Computed values

[r²SCAN] an extra Ir atom in organosilicate glass (SiCOH) with CH2 as a quarter of its bridges, charge +3, mean over cells' lowest sites (remark: this method missed its lab check; the glass is a bond-switching model): separation of the iridium atom from its closest neighbor = 1.72 Å
[r²SCAN] interstitial Ir in amorphous GeSe, charge +2 e, most stable site in each amorphous cell, cell-averaged (remark: this method missed its lab check; a learned potential made the glass; charge or spin leaves the guest in some cells): separation of the iridium atom from its closest neighbor = 2.38 Å
[r²SCAN] interstitial Ir in amorphous ZrSiO4, charge -1 e, most stable site in each amorphous cell, cell-averaged (remark: this method missed its lab check; a learned potential made the glass): separation of the iridium atom from its closest neighbor = 2.00 Å